Simulation summary

formula  space group  case  theory  out-of-plane strain ε_⊥ for the (0001) orientation [%]
NiPdBa2Sb2  P-6m2  +2.4% (0001) biaxial strain  DFT (PBEsol)  -1.968
IrCo3Ag4Te8  R-3m  -1% (0001) biaxial strain  DFT (r2SCAN)  0.446
ZrSiC2  P3m1  +0.75% (0001) biaxial strain  DFT (r2SCAN)  -0.554
Zr4S2Se5Te  P3m1  -1.5% (0001) biaxial strain  r2SCAN+D3(BJ)  0.723
CuTlO2  P63/mmc  -1.5% (0001) biaxial strain  DFT (r2SCAN)  1.056
Al3In2P5  R3m  +2% (0001) biaxial strain  DFT (PBEsol)  -1.115
Ge4Si7C  P3m1  +1.5% (0001) biaxial strain  DFT (r2SCAN)  -0.541
VPd3  P63/mmc  -0.75% biaxial strain in the (0001) plane  DFT (PBEsol)  0.570
Al5GaN5Sb  P3m1  +0.75% (0001) biaxial strain  r2SCAN+rVV10  -0.326
AlGaSe2  P-6m2  -2% (0001) biaxial strain  HSE06+D3  0.892
Sc3YN2  P63/mmc  +1.2% biaxial strain in the (0001) plane  DFT (r2SCAN)  -0.473
In4Te2SeS  R3m  +2.25% (0001) biaxial strain  HSE06+D3  -2.141